Computed values

- amorphous HfO2 with 6.7 OH per nm², reaction O-H* + HfCl4 → O-HfCl3* + HCl at a full inhibitor layer of 1,2-ethanedithiol (bound by ethanedithiol + OH* → C2H5S2* + H2O; 3.3 per nm²), 1.19 nm² cell: r²SCAN+rVV10 (remark: not checked against measurements; an unconfirmed saddle; one patch of a glass that a learned potential made) ΔE‡ relative to the separated reactants 0.07 eV, activation energy Ea referenced to the adsorbed state 1.21 eV, change in transition-state energy on inhibition, inhibited minus uninhibited, most favourable site on each surface 1.71 eV
- bare Cu(111) slab, reaction SiH3(NSi2H6) → SiH3* + NSi2H6* at a full inhibitor layer of aniline (bound by aniline → C6H6N* + ½ H2; 5.4 per nm²), less one molecule per cell,, A = 1.48 nm² per cell: r²SCAN+rVV10 (remark: not checked against measurements; the inhibitors move aside, over an unknown barrier) ΔE‡ relative to the separated reactants 0.56 eV, activation energy Ea referenced to the adsorbed state 0.89 eV, change in transition-state energy on inhibition, inhibited minus uninhibited, most favourable site on each surface 1.07 eV
- bare Ru(0001), reaction [C6H5FN]* + Ru(tmm)(CO)3 → [C6H5FN]Ru(tmm)(CO)2* + CO (Ru(tmm)(CO)3 = tricarbonyl(trimethylenemethane)ruthenium) at a full inhibitor layer of FC6H4NH2 (bound by FC6H4NH2 → C6H5NF* + ½ H2; 2.5 per nm²), 1.57 nm² cell: r²SCAN+rVV10 (remark: not checked against measurements; an unconfirmed saddle) ΔE‡ relative to the separated reactants 0.89 eV, activation energy Ea referenced to the adsorbed state 1.60 eV
- dried amorphous SiO2, with strained, exposed Si and 1.4 free OH per nm², reaction Ru(EtCp)2 → RuC14H17* + H* (Ru(EtCp)2 = bis(ethylcyclopentadienyl)ruthenium) at a full inhibitor layer of aniline (bound by aniline → C6H6N* + H*; 1.4 per nm²), less one molecule per cell,, 1.45 nm² cell: r²SCAN+rVV10 (remark: not checked against measurements; an unconfirmed saddle; one patch of a glass that a learned potential made; the slab has a lower form) ΔE‡ relative to the separated reactants -0.44 eV
- Si₀.₅Ge₀.₅(100)-2×1 surface with one chlorine atom bonded to each end of every dimer, reaction PH2(tBu) → PH(tBu)* + H* (PH2(tBu) = (tert-butyl)phosphine), A = 1.22 nm² per cell: r²SCAN+rVV10 (remark: this method missed its lab check on barriers; one random arrangement of the alloy) ΔE‡ relative to the separated reactants 0.73 eV
- bare W(110) slab, reaction Hf(OiPr)4 → C12H27HfO4* + H* (by C-H scission; Hf(OiPr)4 = tetraisopropoxohafnium) at a full inhibitor layer of butanethiol (bound by BuSH → C4H9S* + ½ H2; 6.1 per nm²), A = 1.48 nm² per cell: optB88-vdW//r²SCAN+rVV10 (remark: not checked against measurements; from a constrained structure, not a true saddle; the inhibitors move aside, over an unknown barrier) ΔE‡ relative to the separated reactants 3.87 eV, activation energy Ea referenced to the adsorbed state 4.88 eV, change in transition-state energy on inhibition, inhibited minus uninhibited, most favourable site on each surface 6.74 eV
- bare TiN(100), reaction Si2Cl6 → Si(SiCl3)Cl2* + Cl* at a full inhibitor layer of aniline (bound by aniline → C6H6N* + ½ H2; 4.5 per nm²), 1.78 nm² cell: r²SCAN+rVV10 (remark: not checked against measurements; the top may be a constrained point on the way into the layer) ΔE‡ relative to the separated reactants 1.62 eV, change in transition-state energy on inhibition, inhibited minus uninhibited, most favourable site on each surface 4.56 eV
- clean c-TaN(100), distorted, reaction HfCl4 → HfCl3* + Cl* at a full inhibitor layer of pyridine (bound by pyridine → C5H4N* + ½ H2; 5.2 per nm²), A = 1.54 nm² per cell: r²SCAN+rVV10 (remark: not checked against measurements; from a constrained structure, not a true saddle; the ideal slab's distortion is peculiar to this cell; the reference layer relaxed to a lower form; the top may be a constrained point on the way into the layer) ΔE‡ relative to the separated reactants 1.86 eV
- amorphous Al₂O₃ with 7.2 OH/nm², reaction [C8H18O3P]* + Mo(CO)6 → [C8H18O3P]Mo(CO)5* + CO at a full inhibitor layer of octylphosphonic acid (bound by OctPO3H2 → OctPO3H2*; 4.5 per nm²), less one molecule per cell,, A = 1.11 nm² per cell: r²SCAN+rVV10 (remark: not checked against measurements; one patch of a glass that a learned potential made; the reference layer relaxed to a lower form; the slab has a lower form) ΔE‡ relative to the separated reactants 1.05 eV, activation energy Ea referenced to the adsorbed state 1.66 eV, ΔE, separated reactants → adsorbed products 0.91 eV, reaction energy including product desorption, relative to the separated reactants 0.29 eV
- OH-covered wurtzite CoO(0001) (5.7 bridging OH/nm²) as a model for the native oxide on Co, reaction O-H* + MoO2Cl2 → O-MoO2Cl* + HCl at a full inhibitor layer of acetylacetone (enol) (bound by Hacac + OH* → C5H7O2* + H2O; 2.8 per nm²), less one molecule per cell,, A = 1.40 nm² per cell: HSE06-D3(BJ)//r²SCAN+rVV10 (remark: not checked against measurements; from a constrained structure, not a true saddle; other bonds change too; the true top may be higher) ΔE‡ relative to the separated reactants -2.21 eV, change in transition-state energy on inhibition, inhibited minus uninhibited, most favourable site on each surface -0.68 eV
- disordered RuO₂ layer on Ru(0001), with 3.8 OH per nm² (a model of ruthenium's native oxide), reaction O-H* + Ru(tmm)(CO)3 → O-Ru(CO)3(tmm·H)* (Ru(tmm)(CO)3 = tricarbonyl(trimethylenemethane)ruthenium) at a full inhibitor layer of pyridine (bound by pyridine → pyridine*; 1.9 per nm²), less one molecule per cell,, A = 1.57 nm² per cell: rev-vdW-DF2//r²SCAN+rVV10 (remark: not checked against measurements; from a constrained structure, not a true saddle; its electronic state is in doubt; one patch of a glass that a learned potential made; the true top may be higher) ΔE‡ relative to the separated reactants 0.05 eV, change in transition-state energy on inhibition, inhibited minus uninhibited, most favourable site on each surface -0.06 eV
- bare Mo(110) slab, reaction InCp → In* + C5H5* (InCp = (cyclopentadienyl)indium) at a full inhibitor layer of butanethiol (bound by BuSH → C4H9S* + ½ H2; 5.9 per nm²), A = 1.54 nm² per cell: optB88-vdW//r²SCAN+rVV10 (remark: not checked against measurements; a higher saddle may lie on the way; from a constrained structure, not a true saddle; other bonds change too; the inhibitors move aside, over an unknown barrier; the top may be a constrained point on the way into the layer) ΔE‡ relative to the separated reactants 2.25 eV, change in transition-state energy on inhibition, inhibited minus uninhibited, most favourable site on each surface 4.47 eV
- hydroxyl-covered wurtzite ZnO(0001) (bridging OH coverage 5.6 nm⁻²), reaction O-H* + HfCl4 → O-HfCl3* + HCl at a full inhibitor layer of aniline (bound by aniline + OH* → C6H6N* + H2O; 4.9 per nm²), less one molecule per cell,, A = 1.44 nm² per cell: r²SCAN+rVV10 (remark: not checked against measurements; from a constrained structure, not a true saddle; the polar slab has an unscreened field; the reference layer relaxed to a lower form; the true top may be higher) ΔE‡ relative to the separated reactants 0.72 eV, activation energy Ea referenced to the adsorbed state 1.28 eV, change in transition-state energy on inhibition, inhibited minus uninhibited, most favourable site on each surface 3.58 eV
- a-Si₃N₄ with 4.3 NH₂/nm² and 4.3 NH/nm², reaction N-H* + SiHCl3 → N-SiHCl2* + HCl, A = 1.16 nm² per cell: rev-vdW-DF2//r²SCAN+rVV10 (remark: r2SCAN+rVV10 missed its lab check on barriers; a lower path may exist; an adduct forms first, over the path's highest saddle; its edge-sharing tetrahedra may be unusually reactive; one patch of a glass that a learned potential made; the slab has a lower form) transition-state energy (relative to the separated reactants, after an earlier step) -0.33 eV, transition-state energy of an earlier step on adsorption (relative to the separated reactants) -0.17 eV
- Si(100)-(2×1), with one H on each dimer atom, carrying the product of Si-H* + MoO2Cl2 → Si-MoO2Cl* + HCl (with one of its O inserted into a bond of the surface), reaction MoOCl(μ-O)* + H2 → MoHO(μ-O)* + HCl, A = 1.18 nm² per cell: optB88-vdW//r²SCAN+rVV10 (remark: not checked against measurements; a barrierless path may exist; a lower path may exist; a spin crossing wasn't calculated; a structure isn't fully relaxed; the precursor's own reaction is doubtful) ΔE‡ relative to the separated reactants 1.24 eV
- bare Co(0001) slab, reaction MoCl5 → MoCl5* (between the inhibitors) at a full inhibitor layer of butylphosphonic acid (bound by BuPO3H2 → PC4H10O3* + ½ H2; 5.4 per nm²), less one molecule per cell,, A = 1.47 nm² per cell: r²SCAN+rVV10 (remark: not checked against measurements; the inhibitors move aside, over an unknown barrier; the top may be a constrained point on the way into the layer) ΔE‡ relative to the separated reactants -0.45 eV